Simulation summary

MoB (space group I41/amd) by r²SCAN => αa (300 K) 6.0 ppm/K, linear thermal expansion coefficient αb at 300 K 6.0 ppm/K, coefficient of thermal expansion (CTE) in the c direction at 300 K 4.5 ppm/K
CaNiGe2 (space group Cmcm) by r²SCAN => αa (300 K) 20.0 ppm/K, linear thermal expansion coefficient αb at 300 K 4.2 ppm/K, coefficient of thermal expansion (CTE) in the c direction at 300 K 17.4 ppm/K
Y5Ge3 (space group P63/mcm) by r²SCAN => αa (300 K) 8.6 ppm/K, linear thermal expansion coefficient αb at 300 K 8.6 ppm/K, coefficient of thermal expansion (CTE) in the c direction at 300 K 13.6 ppm/K
Sc4GeTe3 (space group Cmmm) by r²SCAN => αa (300 K) 12.2 ppm/K, linear thermal expansion coefficient αb at 300 K 13.2 ppm/K, coefficient of thermal expansion (CTE) in the c direction at 300 K 12.5 ppm/K
SrSiO3 (space group P-1) by r²SCAN => αa (300 K) 6.8 ppm/K, linear thermal expansion coefficient αb at 300 K 5.8 ppm/K, coefficient of thermal expansion (CTE) in the c direction at 300 K 13.0 ppm/K
MoRu3 (space group P-6m2) by r²SCAN => αa (300 K) 6.4 ppm/K, linear thermal expansion coefficient αb at 300 K 6.4 ppm/K, coefficient of thermal expansion (CTE) in the c direction at 300 K 8.8 ppm/K
CrNb4S8 (space group P63/mmc) by r²SCAN => αa (300 K) 6.7 ppm/K, linear thermal expansion coefficient αb at 300 K 6.7 ppm/K, coefficient of thermal expansion (CTE) in the c direction at 300 K 13.2 ppm/K
Ti2GeSi3 (space group C2221) by r²SCAN => αa (300 K) 10.1 ppm/K, linear thermal expansion coefficient αb at 300 K 12.2 ppm/K, coefficient of thermal expansion (CTE) in the c direction at 300 K 8.9 ppm/K
Zr3O (space group R32) by r²SCAN => αa (300 K) 6.2 ppm/K, linear thermal expansion coefficient αb at 300 K 6.2 ppm/K, coefficient of thermal expansion (CTE) in the c direction at 300 K 9.0 ppm/K
CuAu-ordered Ga0.5Al0.5N (space group P-4m2) by r²SCAN => αa (300 K) 3.4 ppm/K, linear thermal expansion coefficient αb at 300 K 3.4 ppm/K, coefficient of thermal expansion (CTE) in the c direction at 300 K 3.5 ppm/K
BaGa4O7 (space group Pmn21) by r²SCAN => αa (300 K) 0.3 ppm/K, linear thermal expansion coefficient αb at 300 K 6.8 ppm/K, coefficient of thermal expansion (CTE) in the c direction at 300 K 14.2 ppm/K
Ge3Si (space group P-4m2) by r²SCAN => αa (300 K) 5.4 ppm/K, linear thermal expansion coefficient αb at 300 K 5.4 ppm/K, coefficient of thermal expansion (CTE) in the c direction at 300 K 5.5 ppm/K
Ta2Se (space group P4/nmm) by r2SCAN+rVV10 => αa (300 K) 7.4 ppm/K, linear thermal expansion coefficient αb at 300 K 7.4 ppm/K, coefficient of thermal expansion (CTE) in the c direction at 300 K 17.4 ppm/K
La3V2N6 (space group I4/mmm) by r²SCAN => αa (300 K) 8.5 ppm/K, linear thermal expansion coefficient αb at 300 K 8.5 ppm/K, coefficient of thermal expansion (CTE) in the c direction at 300 K 9.5 ppm/K
1T-ZrSe2 by r2SCAN+rVV10 => αa (300 K) 11.2 ppm/K, linear thermal expansion coefficient αb at 300 K 11.2 ppm/K, coefficient of thermal expansion (CTE) in the c direction at 300 K 20.0 ppm/K
MgPt5As (space group P4/mmm) by r²SCAN => αa (300 K) 8.6 ppm/K, linear thermal expansion coefficient αb at 300 K 8.6 ppm/K, coefficient of thermal expansion (CTE) in the c direction at 300 K 12.1 ppm/K